Formula  Symmetry  Method  Cell volume per atom [Å3/atom]
ZrVMo2  P2/m  r2SCAN meta-GGA  16.4